Calculated properties

Within MACE-MPA-0 (machine-learned potential), neutral interstitial O (Oᵢ) in Pt₅Rh₃ (I4/mmm) (32-atom simulation cell, Pt-rich chemical potentials) is found to have a formation enthalpy of 1.38 eV.